First-principles data

SnTiO4 (F-43m) was studied in r2SCAN0, where its calculated minimum direct band gap equals 6.881 eV. Within DFT-PBEsol, orthorhombic TiSi₂O₆ (C222, #21) is found to have a calculated minimum direct band gap of 4.268 eV. InGaPAs (Pm) was studied in HSE06@PBE, where its calculated minimum direct band gap equals 0.996 eV. An atomically thin sheet of WSeTe was studied in DFT-PBEsol, where its calculated minimum direct band gap equals 1.508 eV.